AlN(0001) slab with a mixed top termination of 75% Al–OH and 25% Al–H2O, Cl atom (bonded to Zr; accepting an H bond from O; one of 4 alike) of intact adsorbed ZrCl4, coverage = 1.00/nm2 | r²SCAN ΔSCF on r²SCAN+rVV10 geometries (remark: not checked against measurements; the slab has an unscreened polarization field; the surface is metastable, as it has a lower form; partly dissociated, with a bond stretched by over 18%; a bond of the surface opens) | Cl 2p3/2 core-electron binding energy shift (ΔCEBE) relative to Cl bound to Zr in an isolated ZrCl4 molecule: -3.27 eV | Cl 2p3/2 BE shift, initial-state part (reference: Cl bonded to Zr in gas-phase ZrCl4): -2.23 eV | final-state contribution to the Cl 2p3/2 core-level shift relative to Cl bonded to Zr in gas-phase ZrCl4: -1.04 eV
clean Cu(111), C atom (bonded to H, 2 C and Ru; one of 2 alike) of intact adsorbed tricarbonyl(1,3-cyclohexadiene)ruthenium, coverage = 1.14/nm2 | RPBE ΔSCF on r²SCAN+rVV10 geometries (remark: not checked against measurements; partly dissociated, with a bond stretched by over 18%; at best metastable, as a reacted form is lower) | core-level C 1s binding-energy shift (relative to C bonded to H, 2 C and Ru in gaseous Ru(chd)(CO)3, a mean over 2 such atoms, after adding the adsorbate-free surface's work function): -1.58 eV
first intermediate in the aqueous cleavage of the Si-Si bond of Si(OH)3-SiH2SiH3 (a cluster model of silicon) by OH⁻, 3 further explicit waters, etchant at 1 mol/L, associative path; at this point: adduct | ωB97M-V/SMD//B3LYP-D4 | WBI of the Si–Si bond to the leaving group: 0.83 | intrinsic atomic orbital partial charge on the central silicon atom: 1.55 e | IAO charge on the leaving Si: 0.06 e
rutile GeO2 (space group P42/mnm), interstitial Pd, with the pure elements as reservoirs | hybrid DFT (HSE06) (remark: a lower state may be missing; a hybrid suits this metal reservoir poorly; not checked against measurements) | defect formation energy with EF halfway between the VBM and CBM: 5.50 eV | most stable charge state with the Fermi level at midgap: 2 e | defect formation energy at the valence band maximum (q = +4): -0.41 eV | defect formation energy at the valence band maximum (q = +3): 0.13 eV | defect formation energy at the valence band maximum (q = +2): 1.72 eV | defect formation energy at the valence band maximum (q = +1): 4.34 eV
EtSH adsorbed on hydroxylated MgO(111), with 13.1 bridging OH per nm², undissociated, 1.09 molecules/nm² | rev-vdW-DF2//r²SCAN+rVV10 (remark: not checked against measurements) | adsorption energy, negative when adsorption is favourable: -0.37 eV
zinc-blende GaP (space group F-43m), Mg on Ga's site next to a vacancy of P, charge -1, spin 1/2, about Cs symmetry, nucleus: Ga with 4 P at 2.36 to 2.37 Å, 3.98 Å from the atom with the most spin | r²SCAN on HSE06 geometries (remark: the isotropic part lacks core polarization; in a test radical the isotropic part was over 25% off the all-electron value) | A_iso(⁶⁹Ga): 82.2 MHz | Ga-69 dipolar hyperfine constant A_dip (A∥ = A_iso + 2A_dip): 4.01 MHz
excess nitrogen atom in a-Ti35Al15N50, mean over configurations, highest saddle point along the easiest infinite (percolating) pathway | DFT (r2SCAN) (remark: a learned potential made the glass) | N–host nearest-neighbor distance: 1.85 Å | number of nearest neighbours of N: 3.7
amorphous-phase In2O3, O atom (neighbours In at 2.15 Å (which has 5 O), In at 2.16 Å (6 O), In at 2.16 Å (6 O), In at 2.33 Å (6 O); 2.38 Å from the defect) at interstitial H (charge -1; as H on metal; nearest metals In at 1.7 Å, In at 2.2 Å, In at 2.6 Å, In at 2.8 Å and In at 2.9 Å) | r²SCAN ΔSCF (remark: not checked against measurements; a learned potential made the glass; usually not the lowest form at this charge; without the cell's charged background, about 0.2 eV higher per unit of positive charge) | O 1s core-level binding energy shift relative to the O average in the defect-free film: -0.31 eV
gaseous Ga(MeCp)Me2, name: dimethyl(methylcyclopentadienyl)gallium | G0W0@ωB97X-D3(BJ)//ωB97X-D3(BJ) (remark: not checked against measurements) | binding energy of the occupied level numbered 2 from the HOMO, degenerate sets counted once: 8.4 eV | binding energy of the occupied level numbered 3 from the HOMO, degenerate sets counted once: 9.9 eV | binding energy of the occupied level numbered 4 from the HOMO, degenerate sets counted once: 11.4 eV | binding energy of the occupied level numbered 5 from the HOMO, degenerate sets counted once: 12.3 eV | binding energy of the occupied level numbered 6 from the HOMO, degenerate sets counted once: 12.5 eV | binding energy of the occupied level numbered 7 from the HOMO, degenerate sets counted once: 13.2 eV
gas-phase dissociative electron attachment e⁻ + YCp2(SiH3) → YCp2⁻ + SiH3 | B2GP-PLYP-D3(BJ)//ωB97X-D3(BJ) (remark: not checked against measurements) | 0 K thermochemical threshold energy: 2.54 eV
HCl-mediated Nb–O bond scission in the Nb2O5 model cluster NbO(OH)2-ONbO(OH)2 in water, route starting with metal binding of the new group, in 1 M pre-associated etchant with 3 extra explicit solvent waters | PBE0-D3(BJ)/SMD//B3LYP-D4 (remark: this method missed its lab check; the change with temperature is unreliable; the metal has fewer neighbors than in many solids, so may react far more easily than its film; the metal may hold too few waters; ωB97M-V's barriers on metals are below measured ones; forms with a further bridge, which can be much lower, were left out) | log10 k (Eyring, per bond, k in s⁻¹, 80 °C, 1 M preassociated etchant): 7.9
amorphous InGaZnO_x (In/Ga/Zn molar ratio 3/1/1), O atom (bonded to 2 In, 1 Ga and 1 Zn; to 1 In, 1 Ga and 1 Zn without the defect; 2.88 Å from the defect) at an O vacancy (charge +2; the missing O was bonded to 2 In and 2 Zn; nearest metals In at 2.0 Å, In at 2.2 Å, Zn at 2.6 Å, Zn at 2.9 Å and Zn at 3.1 Å) | LAK on r²SCAN geometries (remark: such values missed their lab check; a learned potential made the glass; includes a lasting rearrangement of the glass) | ¹⁷O quadrupole coupling C_Q (eQV_zz/h): 4.11 MHz
reaction Ti(CH3)2Cp2(g) + 2 (CH3)3CNH2(g) → Ti(s) + 2 CpH(g) + 2 CH3C(CH3)NH(g) + 4 CH3(g) | RPBE//rev-vdW-DF2 (remark: this method missed its lab check, putting depositions too far uphill) | electronic energy of reaction: 9.47 eV | Gibbs free energy of reaction at 200 °C and 1 bar partial pressure of each gas: 4.64 eV | Gibbs free energy of reaction at 300 °C and 1 bar partial pressure of each gas: 3.78 eV | Gibbs free energy of reaction at 400 °C and 1 bar partial pressure of each gas: 2.93 eV
antiparallel bilayer of WGe2N4 in AbBcBbA CbBaBbC stacking, stacking written from the bottom layer up, anion sites capitalized | r²SCAN+rVV10 | interlayer distance between facing atomic planes: 2.949 Å | rigid-layer shear mode frequency: 9.7 cm^-1 | interlayer breathing mode of rigid layers: 24.6 cm^-1
rock-salt GaN co-doped with 4.17 at.% Sr and 4.17 at.% Ge (cation basis), zero pressure, one Ga44Sr2Ge2N48 SQS | r²SCAN+rVV10 (remark: this method missed its lab check) | E − Ewz: 837.5 meV per formula unit
diamond cubic Si (space group Fd-3m, No. 227), Ga–Au defect pair (Ga_{Si}–Au_{Si}), charge -1, spin 1/2, about Cs symmetry, nucleus: Si with 3 Si at 2.32 to 2.36 Å and 1 Au at 2.36 Å, 4.1 Å from the atom with the most spin | r²SCAN on HSE06 geometries | spin density integrated over the atom's Voronoi cell: -0.001 electrons